First-principles data

With LAK on r2SCAN geometries, we obtain for an In atom (bonded to 6 O; 3.86 Å from the defect) at interstitial H (charge -1; as H on metal; nearest metals In at 1.8 Å, Zn at 1.9 Å, In at 2.8 Å, Zn at 2.9 Å and In at 2.9 Å) in amorphous In-Zn oxide (In:Zn = 5:1) (remark: such values missed their lab check, which had only other elements; a learned potential made the glass; usually not the lowest form at this charge) a quadrupole coupling C_Q of ¹¹⁵In of -227 MHz. With HSE06 on r2SCAN geometries, we obtain for an In atom (bonded to 5 O; 3.54 Å from the defect) at interstitial H (charge -1; as a hydroxyl; nearest metals Ga at 2.4 Å, In at 2.4 Å, In at 2.5 Å, In at 2.7 Å and In at 3.5 Å) in amorphous In-Ga-O with In:Ga = 3:1 (remark: such values missed their lab check, which had only other elements; a learned potential made the glass; metals trap two of the electrons, and in HSE06 such forms are almost never as stable as charge +1; includes a lasting rearrangement of the glass) a quadrupole coupling C_Q of ¹¹⁵In of -208 MHz. With r2SCAN with semicore states, we obtain for an In atom (bonded to 6 O at 2.11 to 2.27 Å) in amorphous In-Ga-O with In:Ga = 2:1 (defect-free, melt-quenched sample 7) (remark: such values missed their lab check, which had only other elements; a learned potential made the glass) a quadrupole coupling C_Q of ¹¹⁵In of -150 MHz. Calculations on an In atom (bonded to 6 O at 2.14 to 2.27 Å) in amorphous In-Zn-O with In:Zn = 2:1 (defect-free, melt-quenched sample 6) with LAK on r2SCAN geometries (remark: such values missed their lab check, which had only other elements; a learned potential made the glass) yield a quadrupole coupling C_Q of ¹¹⁵In of -129 MHz. With HSE06 on r2SCAN geometries, we obtain for an In atom (neighbours O at 2.10, 2.14, 2.15, 2.16 and 2.17 Å; nearest metal Zn at 3.14 Å; 3.8 Å from the defect) at interstitial H (charge +1; as a hydroxyl; nearest metals Zn at 2.5 Å, In at 2.6 Å, Zn at 2.7 Å, Ga at 2.9 Å and Zn at 2.9 Å) in a-In–Ga–Zn–O with cation ratio In:Ga:Zn = 2:1:1 (remark: such values missed their lab check, which had only other elements; a learned potential made the glass; includes a lasting rearrangement of the glass) a quadrupole coupling C_Q of ¹¹⁵In of 176 MHz and a field-gradient asymmetry η of 0.61. Calculations on an In atom (bonded to 5 O at 2.06 to 2.41 Å) in amorphous In-Ga-Zn oxide (In:Ga:Zn = 1:1:2) (defect-free, quenched sample 8) with r2SCAN with semicore states (remark: such values missed their lab check, which had only other elements; a learned potential made the glass) yield a quadrupole coupling C_Q of ¹¹⁵In of -223 MHz. Calculations on an In atom (bonded to 6 O; 2.94 Å from the defect) at interstitial H (charge -1; as H on metal; nearest metals Zn at 1.6 Å, Zn at 1.8 Å, Zn at 2.5 Å, In at 2.9 Å and Zn at 3.3 Å) in amorphous In-Zn-O with In:Zn = 1:2 with LAK on r2SCAN geometries (remark: such values missed their lab check, which had only other elements; a learned potential made the glass; usually not the lowest form at this charge) yield a quadrupole coupling C_Q of ¹¹⁵In of 224 MHz. With HSE06 on r2SCAN geometries, we obtain for an In atom (neighbours O at 2.05, 2.17, 2.20, 2.22 and 2.26 Å; nearest metal Zn at 3.29 Å; 2.57 Å from the defect) at interstitial H (charge +1; as a hydroxyl; nearest metals In at 2.5 Å, In at 2.6 Å, Ga at 2.6 Å, Zn at 2.7 Å and In at 2.7 Å) in a-In–Ga–Zn–O with cation ratio In:Ga:Zn = 2:1:3 (remark: such values missed their lab check, which had only other elements; a learned potential made the glass) a quadrupole coupling C_Q of ¹¹⁵In of -273 MHz and a field-gradient asymmetry η of 0.85.